Computed values

With DFT (PBEsol), we obtain for V(Ni)^{0} (site 2 of 3) in PtNi3 [Cmmm] (32-atom cell) a density of states within about 0.4 eV of the Fermi energy of 1.511 states/eV per atom, a spin polarization near the Fermi level of -50.12 %, a total spin magnetic moment of the cell of 18.33 μB and a maximum local spin moment of 0.736 μB.
With vdW-DF2, we obtain for Zn(Pt) in A15 Nb3Pt [Pm-3n] (1 in 8) a density of states within about 0.4 eV of the Fermi energy of 1.046 states/eV per atom.
With r²SCAN+SOC, we obtain for a neutral Ga vacancy (site 1 of 3) in La2Rh3AuGa4 [P-4m2] (30-atom cell) a density of states within about 0.4 eV of the Fermi energy of 0.606 states/eV per atom.
With MS-PBEl, we obtain for Hf(Ta) (site 1 of 2) in TaIr [Pmma] (1 in 12) a density of states within about 0.4 eV of the Fermi energy of 0.765 states/eV per atom.
Calculations on Sn(Ca)^{0} (site 2 of 2) in Ca3LaSn12 [P4/mmm] (32-atom cell) with r²SCAN+SOC yield a density of states within about 0.4 eV of the Fermi energy of 0.439 states/eV per atom.
Calculations on Y(Hf) in Hf2V3Rh [R-3m] (1 in 8) with HSE06 hybrid DFT (remark: doubtful: the average over energy may be far from the value at the Fermi level itself, and can even change the other way) yield a density of states within about 0.4 eV of the Fermi energy of 0.594 states/eV per atom.
Calculations on V(N)^{0} (next to 6 Hf) in ScHf3N4 [Pm-3m] (32-atom cell) with SCAN+rVV10 yield a density of states within about 0.4 eV of the Fermi energy of 0.275 states/eV per atom.
Calculations on a neutral Ag vacancy (site 3 of 3) in Ag5Al3 [C2/m] (24-atom cell) with DFT (PBEsol) yield a density of states within about 0.4 eV of the Fermi energy of 0.267 states/eV per atom.